Relaxed structures from a DFT study of these cases:
- a 2-atom Ru cluster on bare monoclinic WO3(001)
- a single Ru adatom on bare monoclinic WO3(001)
- a 3-atom Ru cluster on bare monoclinic WO3(001)
- a 4-atom Ru cluster on bare monoclinic WO3(001)
- a 5-atom Ru cluster on bare monoclinic WO3(001)
- a 6-atom Ru cluster on bare monoclinic WO3(001)

They can include metastable forms and reference structures, such as a clean host or a free molecule. Learned potentials proposed many of the starting structures, and made any amorphous part.

A slab (O96Ru4W32, net moment 1.6 μB), relaxed in r2SCAN+rVV10 with the first 64 atoms held:
132
Lattice="10.4162 0 0 -0.0416 10.4161 0 0 0 34.3" pbc="T T F"
O 4.424 1.112 2
O 9.318 1.441 2.007
O 9.612 6.32 2
O 4.089 6.649 2.007
W 4.149 1.048 3.661
W 9.276 1.123 3.662
O 8.126 4.812 3.746
O 2.88 4.854 3.699
W 4.048 6.331 3.662
W 9.336 6.256 3.661
O 2.897 10.02 3.746
O 8.067 10.062 3.699
O 2.665 2.281 3.782
O 5.56 5.126 3.781
O 7.852 7.489 3.782
O 0.332 10.335 3.781
O 7.857 2.3 4.171
O 0.109 2.528 4.24
O 5.28 2.56 4.194
O 0.368 5.108 4.168
O 2.628 7.508 4.171
O 5.297 7.736 4.24
O 0.051 7.768 4.194
O 5.555 10.316 4.168
W 1.564 3.659 4.407
W 6.673 3.763 4.408
W 6.751 8.867 4.407
W 1.444 8.971 4.408
O 9.296 0.739 5.964
O 3.805 1.02 5.976
O 4.067 5.947 5.964
O 8.992 6.228 5.976
O 1.916 3.687 6.095
O 6.723 4.072 6.104
O 7.103 8.895 6.095
O 1.494 9.28 6.104
W 4.214 0.994 7.665
W 9.344 1.102 7.664
O 0.459 2.131 7.727
O 5.624 2.179 7.666
O 8.207 2.538 7.728
O 0.05 4.708 7.725
W 9.402 6.202 7.665
W 4.115 6.31 7.664
O 5.646 7.339 7.727
O 0.395 7.387 7.666
O 2.978 7.746 7.728
O 5.237 9.916 7.725
O 3.039 2.491 8.233
O 5.211 4.751 8.222
O 2.626 5.152 8.223
O 8.226 7.699 8.233
O -0.018 9.959 8.222
O 7.813 10.36 8.223
W 1.601 3.622 8.293
W 6.707 3.694 8.293
O 7.883 5.107 8.284
W 6.788 8.83 8.293
W 1.478 8.902 8.293
O 2.654 10.315 8.284
O 4.554 1.029 9.857
O 9.432 1.367 9.868
O 9.741 6.237 9.857
O 4.203 6.575 9.868
O 6.752 3.249 9.989
O 1.219 3.599 10.005
O 1.515 8.471 9.995
O 6.413 8.823 10.007
W 4.181 1.013 11.548
W 9.36 6.222 11.546
W 9.481 0.987 11.551
O 2.721 2.139 11.641
O 3.037 4.738 11.594
O 8.301 4.679 11.635
O 5.727 5.05 11.599
W 4.258 6.175 11.557
O 7.908 7.357 11.597
O 3.073 9.898 11.635
O 8.255 9.953 11.64
O 0.481 10.28 11.63
O 7.964 2.082 12.12
O 0.133 2.451 12.145
O 5.305 2.478 12.11
O 0.451 5.104 12.137
O 2.745 7.314 12.138
O 0.079 7.684 12.113
W 1.605 8.757 12.138
O 5.642 10.308 12.135
W 6.838 3.54 12.152
W 1.577 3.647 12.162
O 5.348 7.642 12.167
W 6.775 8.853 12.163
O 4.302 5.693 13.643
O 8.917 6.162 13.692
O 3.805 0.944 13.765
O 9.563 0.649 13.862
O 1.878 3.561 13.912
O 6.876 3.817 13.909
O 7.163 8.828 13.894
O 1.589 9.163 13.873
O 3.217 7.717 15.217
W 4.272 6.202 15.302
W 9.363 6.196 15.349
O 0.435 7.306 15.341
W 4.165 0.965 15.439
O 5.793 7.252 15.478
W 9.545 0.827 15.561
O 5.682 2.044 15.624
O 0.096 4.723 15.629
O 5.367 9.921 15.625
O 2.698 5.228 15.804
O 8.34 2.317 15.873
O 5.288 4.64 15.921
W 1.695 8.672 15.936
O 0.49 2.087 15.994
O 3.119 2.429 16.046
W 6.911 3.483 16.038
O 8.003 4.999 16.037
W 6.811 8.782 16.038
W 1.594 3.603 16.062
O 8.345 7.579 16.086
O 8.031 10.213 16.139
O 0.209 9.864 16.181
O 2.848 10.188 16.18
O 1.889 7.814 17.453
O 6.579 3.483 17.787
O 1.628 4.023 17.765
O 6.415 8.617 17.754
Ru 5.119 5.044 17.922
Ru 2.95 5.837 17.892
Ru 5.161 7.226 18.671
Ru 3.871 6.075 20.131

A slab (O96Ru4W32, net moment 1.7 μB), relaxed in PBEsol with the first 64 atoms held:
132
Lattice="10.4162 0 0 -0.0416 10.4161 0 0 0 34.3" pbc="T T F"
O 4.424 1.112 2
O 9.318 1.441 2.007
O 9.612 6.32 2
O 4.089 6.649 2.007
W 4.149 1.048 3.661
W 9.276 1.123 3.662
O 8.126 4.812 3.746
O 2.88 4.854 3.699
W 4.048 6.331 3.662
W 9.336 6.256 3.661
O 2.897 10.02 3.746
O 8.067 10.062 3.699
O 2.665 2.281 3.782
O 5.56 5.126 3.781
O 7.852 7.489 3.782
O 0.332 10.335 3.781
O 7.857 2.3 4.171
O 0.109 2.528 4.24
O 5.28 2.56 4.194
O 0.368 5.108 4.168
O 2.628 7.508 4.171
O 5.297 7.736 4.24
O 0.051 7.768 4.194
O 5.555 10.316 4.168
W 1.564 3.659 4.407
W 6.673 3.763 4.408
W 6.751 8.867 4.407
W 1.444 8.971 4.408
O 9.296 0.739 5.964
O 3.805 1.02 5.976
O 4.067 5.947 5.964
O 8.992 6.228 5.976
O 1.916 3.687 6.095
O 6.723 4.072 6.104
O 7.103 8.895 6.095
O 1.494 9.28 6.104
W 4.214 0.994 7.665
W 9.344 1.102 7.664
O 0.459 2.131 7.727
O 5.624 2.179 7.666
O 8.207 2.538 7.728
O 0.05 4.708 7.725
W 9.402 6.202 7.665
W 4.115 6.31 7.664
O 5.646 7.339 7.727
O 0.395 7.387 7.666
O 2.978 7.746 7.728
O 5.237 9.916 7.725
O 3.039 2.491 8.233
O 5.211 4.751 8.222
O 2.626 5.152 8.223
O 8.226 7.699 8.233
O -0.018 9.959 8.222
O 7.813 10.36 8.223
W 1.601 3.622 8.293
W 6.707 3.694 8.293
O 7.883 5.107 8.284
W 6.788 8.83 8.293
W 1.478 8.902 8.293
O 2.654 10.315 8.284
O 4.554 1.029 9.857
O 9.432 1.367 9.868
O 9.741 6.237 9.857
O 4.203 6.575 9.868
O 6.745 3.312 10.008
O 1.26 3.593 10.023
O 1.519 8.531 10.015
O 6.437 8.807 10.014
W 4.25 1.014 11.566
W 9.426 1.018 11.57
W 4.211 6.225 11.569
W 9.426 6.224 11.577
O 8.252 9.953 11.643
O 2.731 2.123 11.689
O 3.067 4.739 11.655
O 8.297 4.721 11.73
O 5.707 5.097 11.705
O 7.934 7.364 11.683
O 3.085 9.923 11.706
O 0.474 10.306 11.738
O 7.945 2.121 12.063
O 0.131 2.465 12.149
O 5.295 2.506 12.063
O 0.482 5.096 12.121
O 2.731 7.331 12.083
O 0.111 7.701 12.103
O 5.333 7.671 12.145
O 5.668 10.323 12.089
W 1.61 3.599 12.158
W 6.815 3.607 12.175
W 1.606 8.825 12.162
W 6.796 8.823 12.185
O 4.247 5.896 13.741
O 9.066 6.244 13.723
O 9.376 0.71 13.768
O 3.978 0.992 13.845
O 1.934 3.527 13.925
O 6.769 3.736 13.944
O 7.046 8.858 13.941
O 1.699 9.075 13.942
O 0.158 4.644 15.416
W 4.268 6.135 15.442
W 9.554 6.148 15.39
W 9.458 0.914 15.471
O 0.583 7.263 15.455
W 4.196 0.956 15.551
O 5.756 7.282 15.723
O 0.489 2.048 15.79
O 8.321 2.407 15.811
O 7.964 5.063 15.847
O 3.184 7.638 15.788
O 5.325 9.938 15.868
O 5.665 2.075 15.961
W 1.667 3.557 16.012
O 2.796 5.077 15.955
O 8.448 7.696 15.997
W 1.661 8.768 16.011
O 0.123 9.902 15.955
W 6.822 3.522 16.143
O 5.344 4.733 16.073
O 7.978 10.298 16.147
O 3.12 2.394 16.172
W 6.804 8.802 16.153
O 2.788 10.254 16.209
O 1.225 3.856 17.724
O 1.373 8.358 17.741
Ru 8.361 5.231 17.804
O 6.99 3.645 17.931
Ru 8.316 7.517 17.948
O 6.594 8.66 17.957
Ru 0.027 5.232 18.57
Ru -0.003 7.438 18.804

A slab (O96Ru4W32, net moment 1.7 μB), relaxed in rev-vdW-DF2 with the first 64 atoms held:
132
Lattice="10.4162 0 0 -0.0416 10.4161 0 0 0 34.3" pbc="T T F"
O 4.424 1.112 2
O 9.318 1.441 2.007
O 9.612 6.32 2
O 4.089 6.649 2.007
W 4.149 1.048 3.661
W 9.276 1.123 3.662
O 8.126 4.812 3.746
O 2.88 4.854 3.699
W 4.048 6.331 3.662
W 9.336 6.256 3.661
O 2.897 10.02 3.746
O 8.067 10.062 3.699
O 2.665 2.281 3.782
O 5.56 5.126 3.781
O 7.852 7.489 3.782
O 0.332 10.335 3.781
O 7.857 2.3 4.171
O 0.109 2.528 4.24
O 5.28 2.56 4.194
O 0.368 5.108 4.168
O 2.628 7.508 4.171
O 5.297 7.736 4.24
O 0.051 7.768 4.194
O 5.555 10.316 4.168
W 1.564 3.659 4.407
W 6.673 3.763 4.408
W 6.751 8.867 4.407
W 1.444 8.971 4.408
O 9.296 0.739 5.964
O 3.805 1.02 5.976
O 4.067 5.947 5.964
O 8.992 6.228 5.976
O 1.916 3.687 6.095
O 6.723 4.072 6.104
O 7.103 8.895 6.095
O 1.494 9.28 6.104
W 4.214 0.994 7.665
W 9.344 1.102 7.664
O 0.459 2.131 7.727
O 5.624 2.179 7.666
O 8.207 2.538 7.728
O 0.05 4.708 7.725
W 9.402 6.202 7.665
W 4.115 6.31 7.664
O 5.646 7.339 7.727
O 0.395 7.387 7.666
O 2.978 7.746 7.728
O 5.237 9.916 7.725
O 3.039 2.491 8.233
O 5.211 4.751 8.222
O 2.626 5.152 8.223
O 8.226 7.699 8.233
O -0.018 9.959 8.222
O 7.813 10.36 8.223
W 1.601 3.622 8.293
W 6.707 3.694 8.293
O 7.883 5.107 8.284
W 6.788 8.83 8.293
W 1.478 8.902 8.293
O 2.654 10.315 8.284
O 4.554 1.029 9.857
O 9.432 1.367 9.868
O 9.741 6.237 9.857
O 4.203 6.575 9.868
O 6.747 3.282 10.008
O 1.228 3.594 10.024
O 1.519 8.499 10.015
O 6.405 8.807 10.016
W 4.226 1.014 11.568
W 9.44 0.986 11.57
O 3.089 4.694 11.625
W 4.224 6.193 11.57
W 9.403 6.226 11.578
O 8.276 9.906 11.616
O 2.687 2.079 11.668
O 8.338 4.667 11.733
O 5.747 5.109 11.684
O 7.89 7.32 11.652
O 3.12 9.869 11.703
O 0.511 10.317 11.715
O 7.918 2.063 12.103
O 5.261 2.524 12.087
O 2.701 7.273 12.122
O 0.067 7.724 12.126
O 5.691 10.348 12.132
O 0.098 2.475 12.19
W 1.592 3.601 12.176
W 6.827 3.577 12.194
O 0.503 5.121 12.156
O 5.296 7.682 12.187
W 1.617 8.794 12.186
W 6.778 8.823 12.2
O 9.394 0.616 13.781
O 4.26 5.801 13.756
O 9.013 6.24 13.751
O 3.913 0.981 13.852
O 1.963 3.518 13.934
O 7.097 8.83 13.948
O 6.785 3.753 13.964
O 1.693 9.085 13.961
O 0.124 4.6 15.442
W 9.531 6.125 15.412
W 9.468 0.869 15.486
W 4.277 6.089 15.457
O 0.593 7.218 15.485
W 4.181 0.931 15.556
O 5.793 7.217 15.724
O 0.526 1.992 15.775
O 8.357 2.399 15.796
O 3.216 7.63 15.763
O 5.305 9.874 15.82
O 5.697 2.01 15.949
O 7.943 5.065 15.937
W 1.661 3.536 16.049
O 2.766 5.086 16.002
O 0.108 9.843 16.026
O 5.32 4.668 16.129
O 8.472 7.683 16.096
W 1.671 8.727 16.062
O 3.15 2.4 16.198
W 6.829 3.476 16.181
W 6.792 8.775 16.184
O 7.957 10.291 16.179
O 2.777 10.245 16.261
O 1.222 3.791 17.77
O 1.442 8.302 17.797
Ru 8.382 5.207 17.912
O 7.008 3.551 17.967
O 6.555 8.647 17.975
Ru 8.344 7.499 18.069
Ru 0.057 5.192 18.681
Ru 0.04 7.417 18.914

A slab (O96Ru4W32, net moment 1.4 μB), relaxed in PBEsol with the first 64 atoms held:
132
Lattice="10.4162 0 0 -0.0416 10.4161 0 0 0 34.3" pbc="T T F"
O 4.424 1.112 2
O 9.318 1.441 2.007
O 9.612 6.32 2
O 4.089 6.649 2.007
W 4.149 1.048 3.661
W 9.276 1.123 3.662
O 8.126 4.812 3.746
O 2.88 4.854 3.699
W 4.048 6.331 3.662
W 9.336 6.256 3.661
O 2.897 10.02 3.746
O 8.067 10.062 3.699
O 2.665 2.281 3.782
O 5.56 5.126 3.781
O 7.852 7.489 3.782
O 0.332 10.335 3.781
O 7.857 2.3 4.171
O 0.109 2.528 4.24
O 5.28 2.56 4.194
O 0.368 5.108 4.168
O 2.628 7.508 4.171
O 5.297 7.736 4.24
O 0.051 7.768 4.194
O 5.555 10.316 4.168
W 1.564 3.659 4.407
W 6.673 3.763 4.408
W 6.751 8.867 4.407
W 1.444 8.971 4.408
O 9.296 0.739 5.964
O 3.805 1.02 5.976
O 4.067 5.947 5.964
O 8.992 6.228 5.976
O 1.916 3.687 6.095
O 6.723 4.072 6.104
O 7.103 8.895 6.095
O 1.494 9.28 6.104
W 4.214 0.994 7.665
W 9.344 1.102 7.664
O 0.459 2.131 7.727
O 5.624 2.179 7.666
O 8.207 2.538 7.728
O 0.05 4.708 7.725
W 9.402 6.202 7.665
W 4.115 6.31 7.664
O 5.646 7.339 7.727
O 0.395 7.387 7.666
O 2.978 7.746 7.728
O 5.237 9.916 7.725
O 3.039 2.491 8.233
O 5.211 4.751 8.222
O 2.626 5.152 8.223
O 8.226 7.699 8.233
O -0.018 9.959 8.222
O 7.813 10.36 8.223
W 1.601 3.622 8.293
W 6.707 3.694 8.293
O 7.883 5.107 8.284
W 6.788 8.83 8.293
W 1.478 8.902 8.293
O 2.654 10.315 8.284
O 4.554 1.029 9.857
O 9.432 1.367 9.868
O 9.741 6.237 9.857
O 4.203 6.575 9.868
O 6.752 3.27 10.005
O 1.25 3.599 10.024
O 1.513 8.502 10.018
O 6.446 8.827 10.027
W 4.203 1.012 11.56
W 9.474 1.019 11.565
O 3.039 4.752 11.616
O 5.728 5.055 11.623
W 4.255 6.199 11.566
W 9.377 6.216 11.556
O 7.924 7.37 11.629
O 2.737 2.155 11.688
O 8.296 4.69 11.652
O 3.062 9.919 11.66
O 8.265 9.967 11.691
O 0.471 10.288 11.678
O 7.971 2.096 12.103
O 0.145 2.461 12.144
O 5.315 2.476 12.107
O 0.452 5.105 12.122
O 2.755 7.335 12.127
O 0.092 7.679 12.114
W 1.595 8.777 12.124
O 5.644 10.307 12.121
W 1.598 3.649 12.166
W 6.831 3.561 12.153
O 5.358 7.648 12.16
W 6.795 8.852 12.161
O 4.313 5.697 13.614
O 8.93 6.155 13.686
O 3.837 0.941 13.777
O 9.568 0.744 13.931
O 1.846 3.599 13.948
O 6.888 3.768 13.933
O 7.136 8.842 13.923
O 1.576 9.151 13.899
O 3.22 7.748 15.154
W 4.254 6.242 15.263
O 0.404 7.339 15.336
W 9.359 6.205 15.355
W 4.161 0.973 15.466
O 5.781 7.276 15.466
W 9.549 0.869 15.641
O 5.662 2.071 15.685
O 0.099 4.759 15.655
O 5.385 9.955 15.655
O 2.713 5.285 15.811
O 5.29 4.667 15.875
W 1.686 8.694 15.884
O 8.31 2.324 15.99
O 3.096 2.436 16.043
O 7.999 4.999 16.038
W 6.823 8.796 16.022
O 0.468 2.14 16.123
W 6.89 3.505 16.061
W 1.6 3.637 16.063
O 8.327 7.576 16.102
O 0.232 9.889 16.214
O 2.861 10.182 16.201
O 8.048 10.207 16.191
O 1.944 7.694 17.364
O 6.484 3.559 17.837
O 1.715 4.177 17.75
Ru 5.157 5.112 17.823
O 6.365 8.565 17.755
Ru 2.924 5.984 17.925
Ru 5.262 7.156 18.623
Ru 3.771 6.204 20.006

A slab (O96Ru4W32, net moment 1.5 μB), relaxed in rev-vdW-DF2 with the first 64 atoms held:
132
Lattice="10.4162 0 0 -0.0416 10.4161 0 0 0 34.3" pbc="T T F"
O 4.424 1.112 2
O 9.318 1.441 2.007
O 9.612 6.32 2
O 4.089 6.649 2.007
W 4.149 1.048 3.661
W 9.276 1.123 3.662
O 8.126 4.812 3.746
O 2.88 4.854 3.699
W 4.048 6.331 3.662
W 9.336 6.256 3.661
O 2.897 10.02 3.746
O 8.067 10.062 3.699
O 2.665 2.281 3.782
O 5.56 5.126 3.781
O 7.852 7.489 3.782
O 0.332 10.335 3.781
O 7.857 2.3 4.171
O 0.109 2.528 4.24
O 5.28 2.56 4.194
O 0.368 5.108 4.168
O 2.628 7.508 4.171
O 5.297 7.736 4.24
O 0.051 7.768 4.194
O 5.555 10.316 4.168
W 1.564 3.659 4.407
W 6.673 3.763 4.408
W 6.751 8.867 4.407
W 1.444 8.971 4.408
O 9.296 0.739 5.964
O 3.805 1.02 5.976
O 4.067 5.947 5.964
O 8.992 6.228 5.976
O 1.916 3.687 6.095
O 6.723 4.072 6.104
O 7.103 8.895 6.095
O 1.494 9.28 6.104
W 4.214 0.994 7.665
W 9.344 1.102 7.664
O 0.459 2.131 7.727
O 5.624 2.179 7.666
O 8.207 2.538 7.728
O 0.05 4.708 7.725
W 9.402 6.202 7.665
W 4.115 6.31 7.664
O 5.646 7.339 7.727
O 0.395 7.387 7.666
O 2.978 7.746 7.728
O 5.237 9.916 7.725
O 3.039 2.491 8.233
O 5.211 4.751 8.222
O 2.626 5.152 8.223
O 8.226 7.699 8.233
O -0.018 9.959 8.222
O 7.813 10.36 8.223
W 1.601 3.622 8.293
W 6.707 3.694 8.293
O 7.883 5.107 8.284
W 6.788 8.83 8.293
W 1.478 8.902 8.293
O 2.654 10.315 8.284
O 4.554 1.029 9.857
O 9.432 1.367 9.868
O 9.741 6.237 9.857
O 4.203 6.575 9.868
O 6.75 3.247 10.006
O 1.22 3.595 10.023
O 1.513 8.476 10.018
O 6.419 8.822 10.028
W 4.197 1.004 11.565
W 9.475 0.995 11.566
O 3.066 4.703 11.592
O 5.765 5.075 11.617
W 4.255 6.173 11.565
W 9.374 6.207 11.562
O 7.884 7.32 11.621
O 2.697 2.103 11.672
O 8.338 4.639 11.655
O 3.106 9.865 11.661
O 8.294 9.918 11.667
O 0.512 10.311 11.667
O 7.937 2.043 12.139
O 5.278 2.502 12.133
O 0.055 7.706 12.136
W 1.602 8.761 12.149
O 0.106 2.476 12.181
W 6.837 3.544 12.178
W 1.589 3.633 12.189
O 0.486 5.129 12.157
O 2.722 7.281 12.159
O 5.322 7.657 12.204
W 6.787 8.837 12.183
O 5.675 10.33 12.154
O 4.312 5.624 13.636
O 8.9 6.138 13.713
O 3.801 0.929 13.8
O 9.575 0.667 13.941
O 7.171 8.82 13.937
O 1.593 9.16 13.916
O 1.891 3.568 13.959
O 6.891 3.796 13.955
O 3.251 7.72 15.189
W 4.27 6.189 15.28
O 0.446 7.289 15.334
W 9.37 6.18 15.377
W 4.17 0.953 15.486
O 5.818 7.211 15.486
W 9.558 0.824 15.653
O 5.701 2.03 15.671
O 0.098 4.706 15.664
O 5.372 9.899 15.661
O 2.716 5.266 15.88
W 1.703 8.659 15.934
O 8.349 2.319 15.988
O 5.274 4.63 15.972
O 0.509 2.079 16.118
O 3.14 2.431 16.107
W 6.91 3.477 16.107
W 1.611 3.608 16.125
O 7.995 4.998 16.099
O 8.37 7.573 16.146
W 6.824 8.76 16.067
O 2.858 10.17 16.245
O 8.028 10.201 16.23
O 0.218 9.828 16.255
O 1.942 7.691 17.432
O 1.667 4.102 17.825
O 6.369 8.531 17.799
O 6.527 3.479 17.885
Ru 5.167 5.061 17.947
Ru 2.937 5.949 18.03
Ru 5.273 7.122 18.745
Ru 3.757 6.184 20.14

A slab (O96Ru5W32, net moment 1.9 μB), relaxed in r2SCAN+rVV10 with the first 64 atoms held:
133
Lattice="10.4162 0 0 -0.0416 10.4161 0 0 0 34.3" pbc="T T F"
O 4.424 1.112 2
O 9.318 1.441 2.007
O 9.612 6.32 2
O 4.089 6.649 2.007
W 4.149 1.048 3.661
W 9.276 1.123 3.662
O 8.126 4.812 3.746
O 2.88 4.854 3.699
W 4.048 6.331 3.662
W 9.336 6.256 3.661
O 2.897 10.02 3.746
O 8.067 10.062 3.699
O 2.665 2.281 3.782
O 5.56 5.126 3.781
O 7.852 7.489 3.782
O 0.332 10.335 3.781
O 7.857 2.3 4.171
O 0.109 2.528 4.24
O 5.28 2.56 4.194
O 0.368 5.108 4.168
O 2.628 7.508 4.171
O 5.297 7.736 4.24
O 0.051 7.768 4.194
O 5.555 10.316 4.168
W 1.564 3.659 4.407
W 6.673 3.763 4.408
W 6.751 8.867 4.407
W 1.444 8.971 4.408
O 9.296 0.739 5.964
O 3.805 1.02 5.976
O 4.067 5.947 5.964
O 8.992 6.228 5.976
O 1.916 3.687 6.095
O 6.723 4.072 6.104
O 7.103 8.895 6.095
O 1.494 9.28 6.104
W 4.214 0.994 7.665
W 9.344 1.102 7.664
O 0.459 2.131 7.727
O 5.624 2.179 7.666
O 8.207 2.538 7.728
O 0.05 4.708 7.725
W 9.402 6.202 7.665
W 4.115 6.31 7.664
O 5.646 7.339 7.727
O 0.395 7.387 7.666
O 2.978 7.746 7.728
O 5.237 9.916 7.725
O 3.039 2.491 8.233
O 5.211 4.751 8.222
O 2.626 5.152 8.223
O 8.226 7.699 8.233
O -0.018 9.959 8.222
O 7.813 10.36 8.223
W 1.601 3.622 8.293
W 6.707 3.694 8.293
O 7.883 5.107 8.284
W 6.788 8.83 8.293
W 1.478 8.902 8.293
O 2.654 10.315 8.284
O 4.554 1.029 9.857
O 9.432 1.367 9.868
O 9.741 6.237 9.857
O 4.203 6.575 9.868
O 6.723 3.258 9.983
O 1.221 3.588 9.997
O 1.49 8.463 9.981
O 6.405 8.79 9.998
W 4.132 0.962 11.541
O 3.104 4.686 11.535
W 4.237 6.121 11.54
W 9.332 6.174 11.545
W 9.467 0.916 11.575
O 2.718 2.111 11.631
O 8.326 4.664 11.6
O 5.762 5.112 11.595
O 7.915 7.331 11.65
O 3.1 9.845 11.575
O 8.258 9.923 11.563
O 0.536 10.306 11.648
O 2.709 7.265 12.043
O 7.96 2.119 12.117
O 5.273 2.486 12.128
O 0.53 5.154 12.076
O 0.049 7.71 12.14
O 5.699 10.345 12.095
O 0.148 2.478 12.18
W 6.783 3.509 12.164
W 1.55 3.636 12.16
O 5.301 7.674 12.154
W 1.581 8.694 12.16
W 6.717 8.829 12.16
O 9.451 0.619 13.671
O 3.845 0.802 13.694
O 4.191 5.845 13.717
O 9.11 6.012 13.728
O 2.005 3.684 13.862
O 6.762 3.973 13.855
O 7.074 8.779 13.884
O 1.746 8.967 13.889
O 8.382 2.576 15.128
O 0.811 1.96 15.285
W 4.216 0.843 15.374
W 9.604 1.053 15.393
O 5.765 1.964 15.394
W 4.287 6.071 15.426
W 9.426 6.101 15.415
O 0.522 7.162 15.598
O 5.718 7.218 15.694
O 0.16 4.563 15.802
O 0.163 9.833 15.79
O 5.357 9.862 15.792
O 3.144 7.502 15.893
O 8.368 7.526 15.929
O 7.994 10.353 15.905
W 6.756 3.4 16.05
O 5.364 4.655 16.044
O 3.293 2.318 16.067
W 1.782 3.467 16.06
O 2.848 4.973 16.08
W 1.672 8.646 16.09
W 6.836 8.716 16.056
O 2.813 10.159 16.076
O 8.084 4.924 16.211
Ru 9.159 3.203 16.899
O 6.429 3.011 17.778
O 1.433 3.258 17.782
O 1.349 8.617 17.833
Ru 10.342 10.259 17.778
O 6.756 8.55 17.86
Ru 8.034 10.17 17.859
Ru 7.99 1.919 18.582
Ru 10.38 1.939 18.571

A slab (O96Ru5W32, net moment 2.1 μB), relaxed in r2SCAN+rVV10 with the first 64 atoms held:
133
Lattice="10.4162 0 0 -0.0416 10.4161 0 0 0 34.3" pbc="T T F"
O 4.424 1.112 2
O 9.318 1.441 2.007
O 9.612 6.32 2
O 4.089 6.649 2.007
W 4.149 1.048 3.661
W 9.276 1.123 3.662
O 8.126 4.812 3.746
O 2.88 4.854 3.699
W 4.048 6.331 3.662
W 9.336 6.256 3.661
O 2.897 10.02 3.746
O 8.067 10.062 3.699
O 2.665 2.281 3.782
O 5.56 5.126 3.781
O 7.852 7.489 3.782
O 0.332 10.335 3.781
O 7.857 2.3 4.171
O 0.109 2.528 4.24
O 5.28 2.56 4.194
O 0.368 5.108 4.168
O 2.628 7.508 4.171
O 5.297 7.736 4.24
O 0.051 7.768 4.194
O 5.555 10.316 4.168
W 1.564 3.659 4.407
W 6.673 3.763 4.408
W 6.751 8.867 4.407
W 1.444 8.971 4.408
O 9.296 0.739 5.964
O 3.805 1.02 5.976
O 4.067 5.947 5.964
O 8.992 6.228 5.976
O 1.916 3.687 6.095
O 6.723 4.072 6.104
O 7.103 8.895 6.095
O 1.494 9.28 6.104
W 4.214 0.994 7.665
W 9.344 1.102 7.664
O 0.459 2.131 7.727
O 5.624 2.179 7.666
O 8.207 2.538 7.728
O 0.05 4.708 7.725
W 9.402 6.202 7.665
W 4.115 6.31 7.664
O 5.646 7.339 7.727
O 0.395 7.387 7.666
O 2.978 7.746 7.728
O 5.237 9.916 7.725
O 3.039 2.491 8.233
O 5.211 4.751 8.222
O 2.626 5.152 8.223
O 8.226 7.699 8.233
O -0.018 9.959 8.222
O 7.813 10.36 8.223
W 1.601 3.622 8.293
W 6.707 3.694 8.293
O 7.883 5.107 8.284
W 6.788 8.83 8.293
W 1.478 8.902 8.293
O 2.654 10.315 8.284
O 4.554 1.029 9.857
O 9.432 1.367 9.868
O 9.741 6.237 9.857
O 4.203 6.575 9.868
O 6.735 3.277 9.985
O 1.219 3.582 9.999
O 1.506 8.492 9.993
O 6.389 8.793 9.99
W 4.218 1.01 11.554
W 9.422 0.986 11.558
O 3.024 4.737 11.579
O 8.276 4.691 11.641
W 4.199 6.198 11.561
W 9.389 6.215 11.561
O 7.918 7.36 11.615
O 8.217 9.948 11.57
O 2.724 2.129 11.655
O 5.679 5.068 11.709
O 3.063 9.905 11.653
O 0.458 10.271 11.693
O 7.961 2.109 12.107
O 5.308 2.48 12.073
O 0.447 5.07 12.139
O 2.723 7.324 12.112
O 0.092 7.681 12.142
O 5.64 10.292 12.104
O 0.151 2.421 12.206
W 1.593 3.603 12.176
W 6.818 3.584 12.185
O 5.324 7.632 12.187
W 1.598 8.805 12.175
W 6.772 8.813 12.171
O 9.368 0.523 13.741
O 8.894 6.137 13.675
O 3.92 0.998 13.776
O 4.113 5.766 13.768
O 2.016 3.596 13.917
O 6.796 3.773 13.945
O 7.103 8.83 13.904
O 1.706 9.15 13.936
O 0.408 7.429 15.134
W 9.497 6.157 15.295
W 9.42 0.862 15.417
O 0.198 4.711 15.399
W 4.303 6.057 15.448
W 4.163 0.917 15.468
O 0.486 2.027 15.558
O 5.729 7.218 15.559
O 5.287 9.877 15.734
O 8.319 2.34 15.754
O 5.662 2.023 15.886
O 8.005 4.993 15.891
O 3.159 7.546 15.911
W 1.613 3.465 15.984
O 8.378 7.637 15.984
W 1.526 8.774 15.978
O 3.106 2.366 16.118
W 6.836 3.451 16.124
O 5.318 4.662 16.087
W 6.768 8.787 16.084
O 2.749 10.224 16.064
O 7.922 10.256 16.096
O 0.058 9.918 16.161
O 2.74 5.122 16.266
Ru 1.924 6.71 17.361
O 1.159 3.56 17.694
Ru 8.525 5.193 17.837
O 6.543 8.586 17.843
O 7.06 3.556 17.877
O 1.697 8.658 17.898
Ru 8.378 7.467 17.962
Ru 0.232 5.21 18.515
Ru 0.091 7.577 18.701
